HfZr2TiC2N2 (C2/m, monoclinic) was studied in PET-OMat-S (machine-learned potential), where its enthalpy of mixing ΔH_mix from the R-3m end members HfTi3C2N2 and HfZr3C2N2 equals 33.74 meV atom⁻¹.